{"compound": "ZrNbAlC", "space_group": "P-6m2", "method": "GGA-PBEsol", "lowest Γ-point phonon frequency excluding acoustic modes (imaginary reported as negative) [1/cm]": 76.59, "basal-plane resistivity due to electron-phonon scattering at room temperature [μΩ-cm]": 32.22, "300 K lattice-scattering resistivity along c [μΩ-cm]": 54.46, "λ": 0.364, "electron MFP at room temperature [nm]": 6.209}
{"compound": "MgScRh", "space_group": "I4mm", "method": "GGA-PBEsol", "lowest Γ-point phonon frequency excluding acoustic modes (imaginary reported as negative) [1/cm]": 176.4}